DFT results

Q: What does rev-vdW-DF2 give for Br-precovered Mo(110) (5.3 Br per nm²) with adsorbed (CH$_{3}$)$_{3}$CNH$_{2}$ (1.12 nm² cell) (remark: the layer rearranges into a higher form than its reference, and a lower one may exist)?
A: The minimum adsorbate–surface N–Mo distance is 2.36 angstrom, the longest C–C bond in the adsorbed species is 1.54 angstrom and the d_C–N of the adsorbed species is 1.51 angstrom.